{"formula": "manganese copper fluoride (MnCuF4)", "sg": "Cmmm, no. 65", "xc": "DFT-r2SCAN", "calculated band gap [eV]": 0.00}